First-principles data

r2SCAN meta-GGA gives an In atom (bonded to 6 O; 3.41 Å from the defect) at an O vacancy (charge +2; the missing O was bonded to 3 In; nearest metals In at 2.1 Å, In at 2.2 Å, In at 2.5 Å, In at 3.4 Å and In at 3.8 Å) in amorphous In2O3 (remark: such values missed their lab check, which had only other elements; a learned potential made the glass) a quadrupole coupling constant C_Q of ¹¹⁵In of 203 MHz and an asymmetry parameter η of the electric field gradient tensor of 0.89.

r2SCAN meta-GGA gives an In atom (bonded to 6 O; 3.87 Å from the defect) at an O vacancy holding one H (charge -1; as H on metal; the missing O was bonded to 4 In; nearest metals In at 1.8 Å, In at 2.1 Å, In at 2.5 Å, In at 2.5 Å and Ga at 3.4 Å) in amorphous In-Ga-Zn oxide (In:Ga:Zn = 4:1:1) (remark: such values missed their lab check, which had only other elements; a learned potential made the glass; it may ionize in a larger cell; metals trap two of the electrons, and in HSE06 such forms are almost never as stable as charge +1) a quadrupole coupling constant C_Q of ¹¹⁵In of -120 MHz and an asymmetry parameter η of the electric field gradient tensor of 0.49.

LAK on r2SCAN geometries predicts that an In atom (bonded to 6 O; 3.97 Å from the defect) at an O vacancy (charge 0; the missing O was bonded to 2 In, 1 Ga and 1 Zn; nearest metals Zn at 1.5 Å, Ga at 1.7 Å, In at 2.2 Å, In at 2.7 Å and In at 3.2 Å) in amorphous InGaZnO_x (In/Ga/Zn molar ratio 3/2/1) (remark: such values missed their lab check, which had only other elements; a learned potential made the glass) has a quadrupole coupling constant C_Q of ¹¹⁵In of -160 MHz.

HSE06 on r2SCAN geometries gives an In atom (bonded to 5 O; to 6 O without the defect; 3.64 Å from the defect) at an O vacancy holding two H (charge 0; as two H on metals; the missing O was bonded to 3 In; nearest metals In at 1.8 Å, In at 2.2 Å, In at 2.3 Å, In at 3.1 Å and In at 3.3 Å) in amorphous In-Zn oxide (In:Zn = 5:1) (remark: such values missed their lab check, which had only other elements; a learned potential made the glass; includes a lasting rearrangement of the glass) a quadrupole coupling constant C_Q of ¹¹⁵In of 214 MHz.

r2SCAN meta-GGA predicts that an In atom (neighbours O at 1.99, 2.06, 2.09, 2.22 and 2.52 Å; nearest metal Ga at 2.99 Å; 2.46 Å from the defect) at an O vacancy (charge +2; the missing O was bonded to 4 In; nearest metals In at 2.3 Å, In at 2.4 Å, In at 2.5 Å, In at 2.8 Å and In at 3.0 Å) in amorphous In-Ga-O with In:Ga = 2:1 (remark: such values missed their lab check, which had only other elements; a learned potential made the glass) has a quadrupole coupling constant C_Q of ¹¹⁵In of -355 MHz and an asymmetry parameter η of the electric field gradient tensor of 0.49.

r2SCAN meta-GGA predicts that an In atom (bonded to 6 O; 3.05 Å from the defect) at an O vacancy holding one H (charge -1; as H on metal; the missing O was bonded to 3 In and 1 Ga; nearest metals Ga at 1.6 Å, In at 1.8 Å, In at 2.3 Å, In at 2.7 Å and In at 3.4 Å) in amorphous In-Ga-Zn oxide (In:Ga:Zn = 3:1:1) (remark: such values missed their lab check, which had only other elements; a learned potential made the glass; metals trap two of the electrons, and in HSE06 such forms are almost never as stable as charge +1) has a quadrupole coupling constant C_Q of ¹¹⁵In of -345 MHz and an asymmetry parameter η of the electric field gradient tensor of 0.18.

LAK on r2SCAN geometries gives an In atom (bonded to 6 O at 2.09 to 2.32 Å) in amorphous In-Ga-O with In:Ga = 3:1 (defect-free, melt-quenched sample 7) (remark: such values missed their lab check, which had only other elements; a learned potential made the glass) a quadrupole coupling constant C_Q of ¹¹⁵In of -180 MHz.

LAK on r2SCAN geometries predicts that an In atom (bonded to 6 O; 3.85 Å from the defect) at an O vacancy holding one H (charge +1; as H on metal; the missing O was bonded to 1 In and 2 Zn; nearest metals Zn at 1.8 Å, In at 2.1 Å, Zn at 2.4 Å, Zn at 3.4 Å and Zn at 3.5 Å) in amorphous In-Zn-O with In:Zn = 1:1 (remark: such values missed their lab check, which had only other elements; a learned potential made the glass; the structure isn't a minimum in HSE06) has a quadrupole coupling constant C_Q of ¹¹⁵In of -190 MHz.

HSE06 on r2SCAN geometries predicts that an In atom (bonded to 5 O; 2.54 Å from the defect) at interstitial H (charge -1; as a hydroxyl; nearest metals Ga at 2.3 Å, Ga at 2.5 Å, In at 2.5 Å, In at 3.2 Å and In at 3.2 Å) in amorphous In-Ga-O with In:Ga = 1:1 (remark: such values missed their lab check, which had only other elements; a learned potential made the glass; metals trap two of the electrons, and in HSE06 such forms are almost never as stable as charge +1; includes a lasting rearrangement of the glass) has a quadrupole coupling constant C_Q of ¹¹⁵In of 230 MHz.

LAK on r2SCAN geometries gives an In atom (bonded to 5 O; 2.00 Å from the defect) at an O vacancy (charge +2; the missing O was bonded to 1 In and 3 Ga; nearest metals In at 2.0 Å, Ga at 2.3 Å, Ga at 2.3 Å, Ga at 2.6 Å and Ga at 3.4 Å) in amorphous InGaZnO_x (In/Ga/Zn molar ratio 1/2/1) (remark: such values missed their lab check, which had only other elements; a learned potential made the glass; includes a lasting rearrangement of the glass) a quadrupole coupling constant C_Q of ¹¹⁵In of 184 MHz.

HSE06 on r2SCAN geometries predicts that an In atom (bonded to 5 O; 3.63 Å from the defect) at an O vacancy with one H 2.3 Å away (charge -1; as H on metal; the missing O was bonded to 2 In and 2 Zn; the metals nearest to the vacant site are Zn at 1.6 Å, In at 1.8 Å, Zn at 1.9 Å, In at 2.3 Å and Ga at 3.4 Å) in amorphous InGaZnO4 generated with a cooling rate of 270 K/ps (remark: such values missed their lab check, which had only other elements; a learned potential made the glass; it may ionize in a larger cell; metals trap two of the electrons, and in HSE06 such forms are almost never as stable as charge +1) has a quadrupole coupling constant C_Q of ¹¹⁵In of -248 MHz.

HSE06 on r2SCAN geometries gives an In atom (bonded to 6 O; 3.99 Å from the defect) at an O vacancy (charge 0; the missing O was bonded to 1 In and 3 Zn; nearest metals Zn at 1.9 Å, In at 2.2 Å, Zn at 2.3 Å, Zn at 2.3 Å and In at 3.3 Å) in amorphous In-Zn-O with In:Zn = 2:1 (remark: such values missed their lab check, which had only other elements; a learned potential made the glass; includes a lasting rearrangement of the glass) a quadrupole coupling constant C_Q of ¹¹⁵In of 225 MHz.